DFT results

CaMg₂N₂(0001)/SrO(100) heterojunction / r²SCAN+rVV10 with HSE06 band edges / valence offset (film less substrate): 2.27 eV / conduction offset (film less substrate): 0.80 eV